{"formula": "GeNi6Si", "sg": "P4/mmm", "xc": "r2SCAN", "r2SCAN resistivity of a square wire of width 8 nm at room temperature, including any spin-orbit correction [uOhm cm]": 64.8, "τ_Drude (300 K, r2SCAN, SOC-corrected where applicable) [fs]": 35.0, "ρph(77 K) from Ziman's formula (r2SCAN, with any SOC correction) [uOhm cm]": 5.21, "ħω_p (r2SCAN, incl. any SOC correction) [eV]": 1.93, "d ln ρe-ph/dT at room temperature (r2SCAN, SOC-corrected where applicable) [% per K]": 0.372, "electrical resistivity anisotropy ratio (max/min)": 1.01}
{"formula": "Cu4Si2Zr3", "sg": "P-62m", "xc": "r2SCAN", "r2SCAN resistivity of a square wire of width 8 nm at room temperature, including any spin-orbit correction [uOhm cm]": 94.9, "τ_Drude (300 K, r2SCAN, SOC-corrected where applicable) [fs]": 13.7, "ρph(77 K) from Ziman's formula (r2SCAN, with any SOC correction) [uOhm cm]": 10.67, "plasma energy ħω_p (r2SCAN) [eV]": 2.15, "d ln ρe-ph/dT at room temperature (r2SCAN, SOC-corrected where applicable) [% per K]": 0.374, "resistivity along the most resistive direction divided by that along the least resistive (r²SCAN, any spin-orbit correction included)": 1.23}
{"formula": "PrNiIn4", "sg": "Cmcm", "xc": "r2SCAN", "r2SCAN resistivity of a square wire of width 8 nm at room temperature, including any spin-orbit correction [uOhm cm]": 36.2, "τ_Drude(300 K) [fs]": 11.2, "ρph(77 K) from Ziman's formula (r2SCAN, with any SOC correction) [uOhm cm]": 5.25, "plasma energy ħω_p (r2SCAN) [eV]": 4.13, "d ln ρe-ph/dT at room temperature (r2SCAN, SOC-corrected where applicable) [% per K]": 0.345, "resistivity along the most resistive direction divided by that along the least resistive (r²SCAN, any spin-orbit correction included)": 2.28}
{"formula": "C5Ca4Ni2Ru", "sg": "C2", "case": "spin-orbit: if heavy", "xc": "r2SCAN", "r2SCAN resistivity of a square wire of width 8 nm at room temperature, including any spin-orbit correction [uOhm cm]": 38.0}
{"formula": "H2Na2Pd", "sg": "I4/mmm", "xc": "r2SCAN", "r2SCAN resistivity of a square wire of width 8 nm at room temperature, including any spin-orbit correction [uOhm cm]": 67.4, "τ_Drude (300 K, r2SCAN, SOC-corrected where applicable) [fs]": 47.0, "ρph(77 K) from Ziman's resistivity formula [uOhm cm]": 4.49, "ħω_p (r2SCAN, incl. any SOC correction) [eV]": 1.69, "d ln ρe-ph/dT at room temperature (r2SCAN, SOC-corrected where applicable) [% per K]": 0.499, "resistivity along the most resistive direction divided by that along the least resistive (r²SCAN, any spin-orbit correction included)": 13.40}
{"formula": "ZrRh2Cu", "sg": "Fm-3m", "case": "spin-orbit: if heavy", "xc": "r2SCAN", "r2SCAN resistivity of a square wire of width 8 nm at room temperature, including any spin-orbit correction [uOhm cm]": 50.3}
{"formula": "Ti2SiC", "sg": "P63/mmc", "xc": "r2SCAN", "r2SCAN resistivity of a square wire of width 8 nm at room temperature, including any spin-orbit correction [uOhm cm]": 26.3, "τ_Drude(300 K) [fs]": 12.4, "ρph(77 K) from Ziman's formula (r2SCAN, with any SOC correction) [uOhm cm]": 1.92, "plasma energy ħω_p (r2SCAN) [eV]": 4.74, "d ln ρe-ph/dT at room temperature (r2SCAN, SOC-corrected where applicable) [% per K]": 0.413, "resistivity along the most resistive direction divided by that along the least resistive (r²SCAN, any spin-orbit correction included)": 1.11}
{"formula": "Nb5Si3", "sg": "I4/mcm", "xc": "r2SCAN", "r2SCAN resistivity of a square wire of width 8 nm at room temperature, including any spin-orbit correction [uOhm cm]": 70.3, "τ_Drude(300 K) [fs]": 10.09, "ρph(77 K) from Ziman's formula (r2SCAN, with any SOC correction) [uOhm cm]": 6.33, "plasma energy ħω_p (r2SCAN) [eV]": 3.02, "d ln ρe-ph/dT at room temperature (r2SCAN, SOC-corrected where applicable) [% per K]": 0.382, "resistivity along the most resistive direction divided by that along the least resistive (r²SCAN, any spin-orbit correction included)": 1.19}
{"formula": "As2In2Rb", "sg": "P63/mmc", "case": "spin-orbit: if heavy", "xc": "r2SCAN", "r2SCAN resistivity of a square wire of width 8 nm at room temperature, including any spin-orbit correction [uOhm cm]": 86.4}
{"formula": "AsSc2Se", "sg": "P63/mmc", "xc": "r2SCAN", "r2SCAN resistivity of a square wire of width 8 nm at room temperature, including any spin-orbit correction [uOhm cm]": 31.9, "τ_Drude (300 K, r2SCAN, SOC-corrected where applicable) [fs]": 14.1, "ρph(77 K) from Ziman's resistivity formula [uOhm cm]": 2.99, "ħω_p (r2SCAN, incl. any SOC correction) [eV]": 3.61, "d ln ρe-ph/dT at room temperature (r2SCAN, SOC-corrected where applicable) [% per K]": 0.381, "resistivity along the most resistive direction divided by that along the least resistive (r²SCAN, any spin-orbit correction included)": 3.84}
{"formula": "N2ScZr", "sg": "P4/mmm", "xc": "r2SCAN", "r2SCAN resistivity of a square wire of width 8 nm at room temperature, including any spin-orbit correction [uOhm cm]": 19.8, "τ_Drude (300 K, r2SCAN, SOC-corrected where applicable) [fs]": 10.3, "ρph(77 K) from Ziman's resistivity formula [uOhm cm]": 0.56, "ħω_p (r2SCAN, incl. any SOC correction) [eV]": 6.65, "d ln ρe-ph/dT at room temperature (r2SCAN, SOC-corrected where applicable) [% per K]": 0.482, "resistivity along the most resistive direction divided by that along the least resistive (r²SCAN, any spin-orbit correction included)": 1.09}
{"formula": "C2Y3", "sg": "P-3m1", "xc": "r2SCAN", "r2SCAN resistivity of a square wire of width 8 nm at room temperature, including any spin-orbit correction [uOhm cm]": 53.9, "τ_Drude (300 K, r2SCAN, SOC-corrected where applicable) [fs]": 28.1, "ρph(77 K) from Ziman's formula (r2SCAN, with any SOC correction) [uOhm cm]": 4.71, "ħω_p (r2SCAN, incl. any SOC correction) [eV]": 2.03, "d ln ρe-ph/dT at room temperature (r2SCAN, SOC-corrected where applicable) [% per K]": 0.408, "electrical resistivity anisotropy ratio (max/min)": 10.02}